Simulation summary

Q: What does r2SCAN+U give for CaFeO$_{4}$ (calcium ferrate(VI)) in I4$_{1}$/a, #88?
A: The bulk modulus B is 88 GPa.